Simulation summary

Task: estimate the TASK result for an O vacancy with 2 N in place of 2 O beside it near the interface of amorphous Al2O3 on bixbyite In2O3(001) (0.0 Å into the bixbyite In2O3 from interface 1) (remark: one site in one model; shallow levels aren't counted; the defect moves or rebonds away from this site; includes a wider rearrangement of the stack).
Answer: equilibrium charge state (EF at the VBM of bixbyite-phase In2O3) 4 e and stable defect charge at EF − E_VBM = Eg in bixbyite In2O3 0.00 e